First-principles data

Au2BrO3 (R-3m, #166) by SevenNet-0 (machine-learned potential) (remark: without LO-TO splitting) → maximum zone-center phonon frequency (no LO-TO splitting) 482 cm⁻¹